Simulation summary

1. Zn2CuPt9 (P4/mmm): PBEsol D(E) averaged from about 0.4 eV below to about 0.4 eV above EF 0.761 states/eV per atom
2. alpha-NiS (P63/mmc), P substituting for S, under -1.5% of biaxial strain in the (0001) plane, 8.33% P: PBEsol D(E) averaged from about 0.4 eV below to about 0.4 eV above EF 0.668 states/eV per atom
3. CuSrO2 (Cmcm): SG4 D(E) averaged from about 0.4 eV below to about 0.4 eV above EF 0.180 states/eV per atom
4. Ag3Pd2Ni3 (C2): PBEsol D(E) averaged from about 0.4 eV below to about 0.4 eV above EF 1.329 states/eV per atom, spin polarisation in the vicinity of the Fermi level -44.23 %, maximum local spin moment 0.508 Bohr magnetons, mixing energy relative to Pd5Ag3 and Ni5Ag3 in the Fmmm structure 21.21 meV/atom
5. LuAlSi (Cmcm), neutral Si vacancy, 36-atom cell: r2SCAN+SOC D(E) averaged from about 0.4 eV below to about 0.4 eV above EF 0.291 states/eV per atom
6. SnPbS2 (P3m1), neutral H_i center, 36-atom supercell: rev-vdW-DF2 D(E) averaged from about 0.4 eV below to about 0.4 eV above EF 0.179 states/eV per atom
7. GaHf3C2 (P6_3/mmc), neutral N_i center, 36-atom supercell: TASK D(E) averaged from about 0.4 eV below to about 0.4 eV above EF 0.215 states/eV per atom
8. Al2IrCr (Fm-3m), neutral Cr_Ir center, 32-atom supercell: r2SCAN D(E) averaged from about 0.4 eV below to about 0.4 eV above EF 0.225 states/eV per atom, spin polarisation in the vicinity of the Fermi level 0.18 %, total spin magnetic moment of the cell 25.84 Bohr magnetons, maximum local spin moment 3.167 Bohr magnetons